Computed values

formula	space group	case	method	remark	result
Bi2WO6	No. 29	electrons in the conduction band	r2SCAN with spin–orbit coupling	-	peak thermoelectric power factor per relaxation time at 300 K 6.1 ×10¹⁰ W/(m K² s); peak thermoelectric power factor per relaxation time at 600 K 14 ×10¹⁰ W/(m K² s); peak thermoelectric power factor per relaxation time at 900 K 21 ×10¹⁰ W/(m K² s)
CaZnOSe	P63mc	holes	r2SCAN with spin–orbit coupling	-	peak thermoelectric power factor per relaxation time at 300 K 5.7 ×10¹⁰ W/(m K² s); peak thermoelectric power factor per relaxation time at 600 K 20 ×10¹⁰ W/(m K² s); peak thermoelectric power factor per relaxation time at 900 K 36 ×10¹⁰ W/(m K² s)
K2Mg(CO3)2·4H2O	No. 14	mobile holes (h⁺)	HSE06 with spin–orbit coupling	The holes are so heavy that they may hop rather than move in bands, which the calculation assumes	peak thermoelectric power factor per relaxation time at 300 K 3.9 ×10¹⁰ W/(m K² s); peak thermoelectric power factor per relaxation time at 600 K 2.9 ×10¹⁰ W/(m K² s); peak thermoelectric power factor per relaxation time at 900 K 2.1 ×10¹⁰ W/(m K² s)
kesterite Cu2ZnSiSe4	-	mobile holes (h⁺)	HSE06 with spin–orbit coupling	-	highest power factor normalised by the relaxation time at 300 K with a Seebeck coefficient of magnitude no less than 100 microvolts per K 11 ×10¹⁰ W/(m K² s)
BaNiF6	No. 166	electrons in the conduction band	r2SCAN+U with spin–orbit coupling	-	peak thermoelectric power factor per relaxation time at 300 K 37 ×10¹⁰ W/(m K² s); peak thermoelectric power factor per relaxation time at 600 K 41 ×10¹⁰ W/(m K² s); peak thermoelectric power factor per relaxation time at 900 K 35 ×10¹⁰ W/(m K² s)
Na2SnTeO6	No. 14	mobile holes (h⁺)	HSE06 with spin–orbit coupling	-	peak thermoelectric power factor per relaxation time at 300 K 22 ×10¹⁰ W/(m K² s); peak thermoelectric power factor per relaxation time at 600 K 31 ×10¹⁰ W/(m K² s); peak thermoelectric power factor per relaxation time at 900 K 31 ×10¹⁰ W/(m K² s)
stannite Cu2ZnGeS4	I-42m	electrons	r2SCAN with spin–orbit coupling	The undoped crystal's own electrons and holes change the coefficient by 10 μV/K or more up to 10¹⁸ per cm³ at 900 K, and the second set's often at heavier doping and lower temperature too. Those values hang on the gap, and on giving electrons and holes the same relaxation time. r2SCAN usually makes a gap too narrow. HSE06 gives these bands a gap of 1.64 eV	highest power factor normalised by the relaxation time at 300 K with a Seebeck coefficient of magnitude no less than 100 microvolts per K 1.8 ×10¹⁰ W/(m K² s)
rhombohedral BS	-	mobile holes (h⁺)	r2SCAN with spin–orbit coupling	-	peak thermoelectric power factor per relaxation time at 300 K 5.8 ×10¹⁰ W/(m K² s); peak thermoelectric power factor per relaxation time at 600 K 15 ×10¹⁰ W/(m K² s); peak thermoelectric power factor per relaxation time at 900 K 26 ×10¹⁰ W/(m K² s)